Calculated properties

formula; symmetry; case; theory; result
TiAgSmO4; P-421m; -; DFT (r2SCAN); average volume per atom 12.8 A^3/atom
RbPdTlAs2; Cmcm; -; r²SCAN+rVV10; ΔEf -0.38 eV/atom
GaAlTe2; R3m; -; hybrid DFT (HSE06); calculated E_gap 1.43 eV
SrIn6; P4/nbm; -; DFT (r2SCAN); "mass per unit volume 6.50 g/cc; cohesive energy per atom 2.61 eV/atom; electronic DOS g(EF) 0.35 per eV per atom"
CuNaH3; Pm-3m; -; anisotropic Eliashberg theory in PBEsol; superconducting critical temperature Tc (anisotropic Migdal–Eliashberg) 3.4 K
CaAlSiN3; Cm; -; DFT (r2SCAN); average volume per atom 11.7 A^3/atom
In4Tl3Ho; P4/mmm; -; DFT (r2SCAN); ΔEf -0.23 eV/atom
CdNdOBr3; R-3m; temperature: 300; Boltzmann equation in r²SCAN+rVV10; "directionally averaged lattice thermal conductivity κL at room temperature from the r2SCAN phonon BTE 3.60 W/m-K; mean relative phonon linewidth at room temperature (dispersion-corrected r2SCAN) 2.8 %; off-diagonal share of the lattice thermal conductivity at room temperature from r2SCAN Boltzmann transport 3 %"
Na4Be3P3Br; P-6m2; -; r²SCAN+rVV10; average volume per atom 21.0 A^3/atom
RbPd5BiS2; P4/mmm; -; r²SCAN+rVV10; average volume per atom 19.4 A^3/atom
TaGaZn2N4; I-42m; temperature: 300, grain: 20; Boltzmann equation in PET-OMAD (on a structure that the potential relaxed and DFT didn't); "average phonon thermal conductivity at room temperature from Boltzmann transport with an ML potential 43.50 W/m-K; highest principal lattice thermal conductivity at room temperature from the Peierls–Boltzmann equation with a machine-learned force field 45.90 W/m-K; lattice thermal conductivity along the least conductive direction at room temperature (BTE, machine-learned potential) 38.7 W/m-K; ratio of maximum to minimum directional lattice thermal conductivity at room temperature from the Boltzmann transport equation with a machine learning interatomic potential 1.19; isotropic average of κl at room temperature in the absence of isotopic disorder (MLFF-based Boltzmann transport calculation) 46.90 W/m-K; mean ratio of phonon linewidth to phonon frequency at room temperature from the Boltzmann equation with MLIP force constants 0.4 %"
Ir5Lu6Li25; P4/mmm; -; DFT (r2SCAN); average volume per atom 19.9 A^3/atom
CsPb2Cl4F; I4/mcm; -; r²SCAN+rVV10; maximum phonon frequency ω_max at the Gamma point (no NAC) 245 cm^-1
Tm3ScNi8Sn4; Pmm2; -; r²SCAN, quasi-harmonic to first order; "r²SCAN orientation-averaged coefficient of linear thermal expansion at room temperature 11.9 10⁻⁶/K; mean linear CTE (300–1000 K, r2SCAN) 12.3 10⁻⁶/K; Grüneisen γ (300 K, r²SCAN) 1.75; αV BT (300 K, r²SCAN) 4.21 MPa/K"
Pb2CaBr6; P312; -; rev-vdW-DF2; average volume per atom 35.1 A^3/atom
HgAsO3; P63/mcm; -; r²SCAN+rVV10; "largest principal effective mass of holes 1.83 m_0; energy separation to the next band at the valence band maximum 0.83 eV; smallest splitting between the lowest and next conduction bands near the conduction band minimum 1.65 eV; minimum energy spacing between the highest and second-highest valence bands near the band edge 0.51 eV; splitting between the spin-up and spin-down conduction band minima 0.00 eV; splitting between the spin-up and spin-down valence band maxima 0.00 eV"
Ag2ThP2; P-3m1; -; hybrid DFT (HSE06); calculated smallest direct band-gap energy Eg,dir 1.80 eV
RbMgSF; Cmcm; -; r²SCAN+rVV10; average volume per atom 22.5 A^3/atom
BiO(IO3); P21/c; -; r²SCAN+rVV10; ΔEf -0.85 eV/atom
CdCs2P2O7; Pnma; -; DFT (r2SCAN); "mass per unit volume 4.04 g/cc; formation energy with respect to competing phases -22 meV per atom; cohesive energy per atom 4.75 eV/atom"
Al16Ir7Li6; Fm-3m; -; DFT (r2SCAN); "mass per unit volume 6.74 g/cc; formation energy with respect to competing phases -15 meV per atom; cohesive energy per atom 4.80 eV/atom; electronic DOS g(EF) 0.32 per eV per atom"
LiGeBr3; P63; -; r²SCAN+rVV10; net magnetization 0.00 μB per atom
Ga2CaSe2Br2; P3m1; -; DFT (r2SCAN); electron effective mass 0.23 m_0
SnWO4; I41/a; gap: G0W0; the Bethe-Salpeter equation (on r²SCAN's bands); "lowest singlet exciton binding energy from the Bethe–Salpeter equation 0.397 eV; energy of the first bright exciton relative to the lowest singlet exciton 0.000 meV; total oscillator strength of the lowest bright exciton 4.64 per nm³; oscillator strength f of the lowest-energy bright exciton, maximized over light polarization 7.0 per nm³"
BiSnPbNa; P4mm; -; a learned potential, on a structure that the potential relaxed and DFT didn't; "volume of the MLFF-optimized structure without DFT optimization 28.25 A^3/atom; ΔEf with both energy and relaxation from an ML potential instead of DFT -0.074 eV/atom; MLIP energy above competing phases (MLIP-relaxed structure, no DFT relaxation) 118 meV per atom"
trigonal Mg3Sb2; -; -; r²SCAN+rVV10; heavier-carrier mean m* 0.28 m_0
KAgMgTe2; I-4m2; -; hybrid DFT (HSE06); calculated E_gap 2.27 eV
NaMg2PdPt2; P4/mmm; compare: mixture; DFT (PBEsol); "volume V from the PBE functional revised for solids (PBEsol) 16.18 A^3/atom; formation energy calculated with the PBEsol functional -0.513 eV/atom"
InGeS; R-3m; -; hybrid DFT (HSE06); calculated E_gap 1.05 eV
Bi3YNa6; Immm; -; r²SCAN+rVV10; average volume per atom 28.2 A^3/atom
In4RbBrCl4; P4; -; r²SCAN+rVV10; "mass per unit volume 4.41 g/cc; formation energy with respect to competing phases 68 meV per atom; cohesive energy per atom 2.98 eV/atom"
GaInPS; P-3m1; -; r²SCAN+rVV10; net magnetization 0.00 μB per atom